First-principles data

crystal  space group  functional  density [g/cm³]  cohesive energy [eV/atom]  states at Fermi level [per eV per atom]
PbCdLa6  Fm-3m, #225  r2SCAN  7.29  3.77  1.083